We ran DFT (r2SCAN) on Ba2Ga3Al5 (Ibam) and found that its electrons per atom (filled shells, Ba 5p) is 5.9, its band centre from the Fermi level (filled shells, Ba 5p) is -13.69 eV, its electrons per atom (filled shells, Ga 4s) is 1.1, its band centre from the Fermi level (filled shells, Ga 4s) is -6.64 eV, its electrons per atom (filled shells, Ga 4p) is 2.5 and its band centre from the Fermi level (filled shells, Ga 4p) is -2.95 eV.